* K3Tl3H4F2 (C2), on the lattice of Cs3K3H4F2: DFT-HSE06 electron effective mass 0.63 electron masses
* tetragonal CHN, at 2 GPa: MS-PBEl (remark: doubtful) electron effective mass 0.98 electron masses
* O3PbRu (P2_1/m, no. 11), at 6 GPa: HSE06+D3 (remark: doubtful) electron effective mass 1.06 electron masses
* C4H6N6S3 (C2/c, no. 15): DFT (LDA) (remark: doubtful) electron effective mass 6.18 electron masses